Calculations on Ge substituting for B (site 1 of 2) in BN [P-6m2] (1 in 18) with DFT (LDA) yield a total spin moment per cell of 1 Bohr magnetons and a highest spin moment of any atom of 0.101 Bohr magnetons.

Calculations on YAuGe(11-20) [P6₃mc, No. 186] (film thickness 4.4 Å) with PET-OMat-S (machine-learned potential) yield a surface energy of 1.10 J/m².

With PBE0@PBE, we obtain for rock-salt SrSe(110) (film thickness 6.6 Å) a calculated band-gap energy of 2.68 eV. Experiment gives bulk SrSe (NaCl type, Fm-3m) a band gap of 3.81 eV (single crystal, 2 K, indirect, X conduction band to Γ valence band).

With DFT-PBE, we obtain for I substituting for Te in MgZnTe2 [P-4m2] (1 in 16) a calculated widest DOS gap near the Fermi level EF of 1.433 eV and a calculated energy gap between occupied and unoccupied states of 0.000 eV.

With DFT (LDA), we obtain for Co₂NiSi₆(100) [Immm, No. 71] (film thickness 7.5 Å) (remark: doubtful: it includes the strain energy of another functional's geometry) a surface energy of 2.01 J/m².

With PBE0@PBE, we obtain for ordered Sn₀.₅Ge₀.₅S₀.₅Se₀.₅(11-20) [R3m, No. 160] (film thickness 8.0 Å) a valence band maximum below the vacuum level of 5.44 eV.

With revPBE+D3(BJ), we obtain for a (10-10)-oriented slab of LiCl (slab thickness of about 14 Å) a calculated band-gap energy of 5.99 eV.

Calculations on gallium at the silicon position (Ga_Si) in ordered TiSi₀.₅Ge₀.₅ [Pmmm, No. 47] (x_Ga = 25%) with r2SCAN+rVV10 yield a density of electronic states g(E) within roughly 0.4 eV on either side of the Fermi level of 0.545 states/eV per atom.

Calculations on YSc₄N₅(100) [C2/m, No. 12] (film thickness 9.4 Å) with PET-OMat-S (machine-learned potential) yield a surface energy of 2.66 J/m².

Calculations on NaYAsBr(11-20) [R3m, No. 160] (film thickness 16.5 Å) with r2SCAN+rVV10 yield a calculated band-gap energy of 1.81 eV.

Calculations on PtPdGeSi [Pmn2₁, No. 31] with DFT-PBE yield an average volume per atom of 16.0 Å3/atom.

Calculations on 2H-AlP with DFT-PBEsol yield an average volume per atom of 20.5 Å3/atom.

Calculations on a sheet of Ga2TeSe [Cm] (3 layers) with PBE+D3(BJ) (remark: doubtful) yield an electron affinity (EA) of 4.06 eV.

With DFT-PBE, we obtain for the (010) surface of Ta2NbC3 [Immm] (9.0 Å film) an electron work function of 3.53 eV.

Calculations on palladium at the platinum position (Pd_Pt) (next to 3 Co, 3 Ir and 6 Pt) in IrCo₂Pt₃ [P-3m1, No. 164] (x_Pd = 16.7%) with LDA (VWN) yield a density of electronic states g(E) within roughly 0.4 eV on either side of the Fermi level of 1.262 states/eV per atom, a spin polarisation near the Fermi level of -32.77 %, a total spin moment per cell of 8.256 Bohr magnetons and a highest spin moment of any atom of 1.866 Bohr magnetons.

Calculations on WN [P63/mmc] with DFT-PBE yield a density of electronic states g(E) within roughly 0.4 eV on either side of the Fermi level of 0.407 states/eV per atom.